Simulation summary

* Ca5Te4Se (space group Immm, #71), conduction electrons: HSE06 + SOC thermoelectric power at 300 K and a carrier density of 1e+18 cm⁻³ -480 uV/K, thermoelectric power at 300 K and a carrier density of 1e+19 cm⁻³ -284 uV/K, thermoelectric power at 300 K and a carrier density of 1e+20 cm⁻³ -111 uV/K, thermoelectric power at 300 K and a carrier density of 1e+21 cm⁻³ -30 uV/K
* MgTe2O5 (space group Pbcn, #60), mobile holes (h⁺): HSE06 + SOC thermoelectric power at 300 K and a carrier density of 1e+18 cm⁻³ 457 uV/K, thermoelectric power at 300 K and a carrier density of 1e+19 cm⁻³ 262 uV/K, thermoelectric power at 300 K and a carrier density of 1e+20 cm⁻³ 98 uV/K, thermoelectric power at 300 K and a carrier density of 1e+21 cm⁻³ 23 uV/K
* Sr2ZnSbN (space group P21/m), holes: HSE06 + SOC thermoelectric power at 300 K and a carrier density of 1e+18 cm⁻³ 391 uV/K, thermoelectric power at 300 K and a carrier density of 1e+19 cm⁻³ 204 uV/K, thermoelectric power at 300 K and a carrier density of 1e+20 cm⁻³ 73 uV/K
* InSeF (space group C2/m, #12), mobile holes (h⁺): HSE06 + SOC thermoelectric power at 300 K and a carrier density of 1e+18 cm⁻³ 566 uV/K, thermoelectric power at 300 K and a carrier density of 1e+19 cm⁻³ 369 uV/K, thermoelectric power at 300 K and a carrier density of 1e+20 cm⁻³ 185 uV/K, thermoelectric power at 300 K and a carrier density of 1e+21 cm⁻³ 50 uV/K
* Cu2GeO3 (space group Imm2, #44), mobile holes (h⁺): HSE06 + SOC thermoelectric power at 300 K and a carrier density of 1e+18 cm⁻³ 652 uV/K, thermoelectric power at 300 K and a carrier density of 1e+19 cm⁻³ 454 uV/K, thermoelectric power at 300 K and a carrier density of 1e+20 cm⁻³ 262 uV/K, thermoelectric power at 300 K and a carrier density of 1e+21 cm⁻³ 108 uV/K
* B6As (space group R-3m), holes: r2SCAN + SOC thermoelectric power at 300 K and a carrier density of 1e+18 cm⁻³ 598 uV/K, thermoelectric power at 300 K and a carrier density of 1e+19 cm⁻³ 406 uV/K, thermoelectric power at 300 K and a carrier density of 1e+20 cm⁻³ 243 uV/K, thermoelectric power at 300 K and a carrier density of 1e+21 cm⁻³ 102 uV/K
* CaC2-type BaC2, mobile holes (h⁺): HSE06 + SOC thermoelectric power at 300 K and a carrier density of 1e+18 cm⁻³ 823 uV/K, thermoelectric power at 300 K and a carrier density of 1e+19 cm⁻³ 625 uV/K, thermoelectric power at 300 K and a carrier density of 1e+20 cm⁻³ 426 uV/K, thermoelectric power at 300 K and a carrier density of 1e+21 cm⁻³ 224 uV/K
* SnBS3 (space group P21/c), holes: r2SCAN + SOC thermoelectric power at 300 K and a carrier density of 1e+18 cm⁻³ 672 uV/K, thermoelectric power at 300 K and a carrier density of 1e+19 cm⁻³ 474 uV/K, thermoelectric power at 300 K and a carrier density of 1e+20 cm⁻³ 278 uV/K, thermoelectric power at 300 K and a carrier density of 1e+21 cm⁻³ 100 uV/K
* ZnMg4O5 (space group C2/m, #12), mobile holes (h⁺): HSE06 + SOC thermoelectric power at 300 K and a carrier density of 1e+18 cm⁻³ 673 uV/K, thermoelectric power at 300 K and a carrier density of 1e+19 cm⁻³ 476 uV/K, thermoelectric power at 300 K and a carrier density of 1e+20 cm⁻³ 291 uV/K, thermoelectric power at 300 K and a carrier density of 1e+21 cm⁻³ 142 uV/K
* WMg3O6 (space group R-3, #148), conduction electrons: HSE06 + SOC thermoelectric power at 300 K and a carrier density of 1e+18 cm⁻³ -752 uV/K, thermoelectric power at 300 K and a carrier density of 1e+19 cm⁻³ -554 uV/K, thermoelectric power at 300 K and a carrier density of 1e+20 cm⁻³ -358 uV/K, thermoelectric power at 300 K and a carrier density of 1e+21 cm⁻³ -174 uV/K
* Ga4Sb3As (space group I-42m, #121), conduction electrons: r2SCAN + SOC (remark: The undoped crystal's own electrons and holes change the coefficient by 10 μV/K or more up to 10¹⁸ per cm³ at 600 K and up to 10¹⁹ at 900 K, and the second set's often at heavier doping and lower temperature too. Those values hang on the gap, and on giving electrons and holes the same relaxation time. r2SCAN usually makes a gap too narrow. HSE06 gives these bands a gap of 0.73 eV) thermoelectric power at 300 K and a carrier density of 1e+18 cm⁻³ -232 uV/K, thermoelectric power at 300 K and a carrier density of 1e+19 cm⁻³ -126 uV/K, thermoelectric power at 300 K and a carrier density of 1e+20 cm⁻³ -52 uV/K
* Bi2O2Se (space group C2/c, #15), conduction electrons: HSE06 + SOC thermoelectric power at 300 K and a carrier density of 1e+18 cm⁻³ -427 uV/K, thermoelectric power at 300 K and a carrier density of 1e+19 cm⁻³ -234 uV/K, thermoelectric power at 300 K and a carrier density of 1e+20 cm⁻³ -81 uV/K, thermoelectric power at 300 K and a carrier density of 1e+21 cm⁻³ -21 uV/K
* Ir2CaP2 (space group P3221, #154), conduction electrons: r2SCAN + SOC (remark: The undoped crystal's own electrons and holes change the coefficient by 10 μV/K or more up to 10¹⁸ per cm³ at 300 K, up to 10¹⁹ at 600 K and up to 10²⁰ at 900 K, and the second set's often at heavier doping and lower temperature too. Those values hang on the gap, and on giving electrons and holes the same relaxation time. r2SCAN usually makes a gap too narrow. HSE06 gives these bands a gap of 0.57 eV) thermoelectric power at 300 K and a carrier density of 1e+18 cm⁻³ -569 uV/K, thermoelectric power at 300 K and a carrier density of 1e+19 cm⁻³ -390 uV/K, thermoelectric power at 300 K and a carrier density of 1e+20 cm⁻³ -210 uV/K, thermoelectric power at 300 K and a carrier density of 1e+21 cm⁻³ -88 uV/K
* langasite-type SnGa5La3O14, mobile holes (h⁺): HSE06 + SOC thermoelectric power at 300 K and a carrier density of 1e+18 cm⁻³ 723 uV/K, thermoelectric power at 300 K and a carrier density of 1e+19 cm⁻³ 525 uV/K, thermoelectric power at 300 K and a carrier density of 1e+20 cm⁻³ 331 uV/K, thermoelectric power at 300 K and a carrier density of 1e+21 cm⁻³ 157 uV/K
* In3AsTe3 (space group Cm, #8), conduction electrons: r2SCAN + SOC (remark: The undoped crystal's own electrons and holes change the coefficient by 10 μV/K or more up to 10¹⁸ per cm³ at 300 K, up to 10¹⁹ at 600 K and up to 10¹⁹ at 900 K, and the second set's often at heavier doping and lower temperature too. Those values hang on the gap, and on giving electrons and holes the same relaxation time. r2SCAN usually makes a gap too narrow. HSE06 gives these bands a gap of 0.37 eV) thermoelectric power at 300 K and a carrier density of 1e+18 cm⁻³ -145 uV/K, thermoelectric power at 300 K and a carrier density of 1e+19 cm⁻³ -61 uV/K
* NdAlO3 (space group R-3c), electrons: r2SCAN + SOC thermoelectric power at 300 K and a carrier density of 1e+18 cm⁻³ -537 uV/K, thermoelectric power at 300 K and a carrier density of 1e+19 cm⁻³ -342 uV/K, thermoelectric power at 300 K and a carrier density of 1e+20 cm⁻³ -161 uV/K, thermoelectric power at 300 K and a carrier density of 1e+21 cm⁻³ -39 uV/K
* 3R-GaAgO2, conduction electrons: HSE06 + SOC thermoelectric power at 300 K and a carrier density of 1e+18 cm⁻³ -370 uV/K, thermoelectric power at 300 K and a carrier density of 1e+19 cm⁻³ -183 uV/K, thermoelectric power at 300 K and a carrier density of 1e+20 cm⁻³ -54 uV/K
* Al2CaSrSi2N6 (space group P1, #1), conduction electrons: r2SCAN + SOC thermoelectric power at 300 K and a carrier density of 1e+18 cm⁻³ -606 uV/K, thermoelectric power at 300 K and a carrier density of 1e+19 cm⁻³ -408 uV/K, thermoelectric power at 300 K and a carrier density of 1e+20 cm⁻³ -214 uV/K, thermoelectric power at 300 K and a carrier density of 1e+21 cm⁻³ -61 uV/K
* YTlS2 (space group R-3m, #166), mobile holes (h⁺): HSE06 + SOC thermoelectric power at 300 K and a carrier density of 1e+18 cm⁻³ 365 uV/K, thermoelectric power at 300 K and a carrier density of 1e+19 cm⁻³ 179 uV/K, thermoelectric power at 300 K and a carrier density of 1e+20 cm⁻³ 54 uV/K
* zircon-type VYO4, mobile holes (h⁺): r2SCAN + SOC thermoelectric power at 300 K and a carrier density of 1e+18 cm⁻³ 714 uV/K, thermoelectric power at 300 K and a carrier density of 1e+19 cm⁻³ 516 uV/K, thermoelectric power at 300 K and a carrier density of 1e+20 cm⁻³ 320 uV/K, thermoelectric power at 300 K and a carrier density of 1e+21 cm⁻³ 142 uV/K
* BaZrTeO6 (space group P-31c), electrons: r2SCAN + SOC thermoelectric power at 300 K and a carrier density of 1e+18 cm⁻³ -499 uV/K, thermoelectric power at 300 K and a carrier density of 1e+19 cm⁻³ -305 uV/K, thermoelectric power at 300 K and a carrier density of 1e+20 cm⁻³ -141 uV/K, thermoelectric power at 300 K and a carrier density of 1e+21 cm⁻³ -35 uV/K
* AgZr2(PO4)3 (space group R-3c), holes: HSE06 + SOC thermoelectric power at 300 K and a carrier density of 1e+18 cm⁻³ 689 uV/K, thermoelectric power at 300 K and a carrier density of 1e+19 cm⁻³ 491 uV/K, thermoelectric power at 300 K and a carrier density of 1e+20 cm⁻³ 300 uV/K, thermoelectric power at 300 K and a carrier density of 1e+21 cm⁻³ 136 uV/K
* Cd4HgS5 (space group R3m, #160), mobile holes (h⁺): r2SCAN + SOC (remark: The undoped crystal's own electrons and holes change the coefficient by 10 μV/K or more up to 10¹⁸ per cm³ at 900 K, and the second set's often at heavier doping and lower temperature too. Those values hang on the gap, and on giving electrons and holes the same relaxation time. r2SCAN usually makes a gap too narrow. HSE06 gives these bands a gap of 1.54 eV) thermoelectric power at 300 K and a carrier density of 1e+18 cm⁻³ 552 uV/K, thermoelectric power at 300 K and a carrier density of 1e+19 cm⁻³ 354 uV/K, thermoelectric power at 300 K and a carrier density of 1e+20 cm⁻³ 162 uV/K, thermoelectric power at 300 K and a carrier density of 1e+21 cm⁻³ 41 uV/K
* ZnCaSrAs2 (space group Cmc21, #36), mobile holes (h⁺): r2SCAN + SOC (remark: The undoped crystal's own electrons and holes change the coefficient by 10 μV/K or more up to 10¹⁸ per cm³ at 900 K, and the second set's often at heavier doping and lower temperature too. Those values hang on the gap, and on giving electrons and holes the same relaxation time. r2SCAN usually makes a gap too narrow. HSE06 gives these bands a gap of 1.24 eV) thermoelectric power at 300 K and a carrier density of 1e+18 cm⁻³ 406 uV/K, thermoelectric power at 300 K and a carrier density of 1e+19 cm⁻³ 221 uV/K, thermoelectric power at 300 K and a carrier density of 1e+20 cm⁻³ 96 uV/K, thermoelectric power at 300 K and a carrier density of 1e+21 cm⁻³ 36 uV/K
* MgCsI3 (space group P63/mmc, #194), mobile holes (h⁺): HSE06 + SOC thermoelectric power at 300 K and a carrier density of 1e+18 cm⁻³ 598 uV/K, thermoelectric power at 300 K and a carrier density of 1e+19 cm⁻³ 401 uV/K, thermoelectric power at 300 K and a carrier density of 1e+20 cm⁻³ 214 uV/K, thermoelectric power at 300 K and a carrier density of 1e+21 cm⁻³ 92 uV/K
* ZrTi2Ni4Sb4 (space group I-42m), electrons: r2SCAN + SOC (remark: The undoped crystal's own electrons and holes change the coefficient by 10 μV/K or more up to 10¹⁸ per cm³ at 600 K and up to 10¹⁹ at 900 K, and the second set's often at heavier doping and lower temperature too. Those values hang on the gap, and on giving electrons and holes the same relaxation time. HSE06 gives these bands a gap of 0.92 eV) thermoelectric power at 300 K and a carrier density of 1e+18 cm⁻³ -600 uV/K, thermoelectric power at 300 K and a carrier density of 1e+19 cm⁻³ -403 uV/K, thermoelectric power at 300 K and a carrier density of 1e+20 cm⁻³ -214 uV/K, thermoelectric power at 300 K and a carrier density of 1e+21 cm⁻³ -67 uV/K
* SnSe2O6 (space group P21/c, #14), mobile holes (h⁺): r2SCAN + SOC thermoelectric power at 300 K and a carrier density of 1e+18 cm⁻³ 661 uV/K, thermoelectric power at 300 K and a carrier density of 1e+19 cm⁻³ 463 uV/K, thermoelectric power at 300 K and a carrier density of 1e+20 cm⁻³ 266 uV/K, thermoelectric power at 300 K and a carrier density of 1e+21 cm⁻³ 91 uV/K
* Ba2SrSeO6 (space group Fm-3m), holes: HSE06 + SOC thermoelectric power at 300 K and a carrier density of 1e+18 cm⁻³ 769 uV/K, thermoelectric power at 300 K and a carrier density of 1e+19 cm⁻³ 571 uV/K, thermoelectric power at 300 K and a carrier density of 1e+20 cm⁻³ 374 uV/K, thermoelectric power at 300 K and a carrier density of 1e+21 cm⁻³ 187 uV/K
* In6WO12 (space group R-3), electrons: HSE06 + SOC thermoelectric power at 300 K and a carrier density of 1e+18 cm⁻³ -331 uV/K, thermoelectric power at 300 K and a carrier density of 1e+19 cm⁻³ -150 uV/K, thermoelectric power at 300 K and a carrier density of 1e+20 cm⁻³ -40 uV/K
* Zn4KSb3O12 (space group R3, #146), conduction electrons: HSE06 + SOC thermoelectric power at 300 K and a carrier density of 1e+18 cm⁻³ -339 uV/K, thermoelectric power at 300 K and a carrier density of 1e+19 cm⁻³ -156 uV/K, thermoelectric power at 300 K and a carrier density of 1e+20 cm⁻³ -43 uV/K
* Zn4TeSe3 (space group P-43m, #215), mobile holes (h⁺): r2SCAN + SOC thermoelectric power at 300 K and a carrier density of 1e+18 cm⁻³ 484 uV/K, thermoelectric power at 300 K and a carrier density of 1e+19 cm⁻³ 289 uV/K, thermoelectric power at 300 K and a carrier density of 1e+20 cm⁻³ 120 uV/K, thermoelectric power at 300 K and a carrier density of 1e+21 cm⁻³ 39 uV/K
* ErLiO2 (space group I41/amd, #141), mobile holes (h⁺): HSE thermoelectric power at 300 K and a carrier density of 1e+18 cm⁻³ 739 uV/K, thermoelectric power at 300 K and a carrier density of 1e+19 cm⁻³ 541 uV/K, thermoelectric power at 300 K and a carrier density of 1e+20 cm⁻³ 344 uV/K, thermoelectric power at 300 K and a carrier density of 1e+21 cm⁻³ 156 uV/K